Simulation summary

- hydroxylated α-cristobalite SiO$_2$(101) with 4.9 single silanols per nm², reaction O-ZnMe* + H → O-Zn(CH2)* + H2 (hydrogen abstraction by a radical; following O-H* + ZnMe2 → O-ZnMe* + CH4; the grafted Zn is bonded to one O of the surface), 1.63 nm² simulation cell: ωB97M-V//r2SCAN+rVV10 (remark: not checked against measurements) adsorption energy before reaction (negative if bound) 0.06 eV, reaction energy (from the separated reactants to the separated products) 0.01 eV, reaction energy (from the separated reactants to the adsorbed products, before desorption) -0.09 eV, desorption energy of the gaseous product 0.10 eV